DFT results

Ti2NBr in P-6m2 by GGA-PBE -> lowest Γ-point phonon frequency excluding acoustic modes (imaginary reported as negative) 142.9 cm^-1
dhcp aluminum in P6_3/mmc, external pressure of 6 GPa by MEAM (force field) -> lowest Γ-point phonon frequency excluding acoustic modes (imaginary reported as negative) 102.4 cm^-1